InAl$_2$As$_3$ (Cc), C substituting for As / a hydrogen-like model (on r2SCAN+rVV10's band mass) (remark: a hydrogen-like estimate) / energy depth of the deepest C-related level: 0.04 eV / E$_A$ − E$_V$ for C: 0.04 eV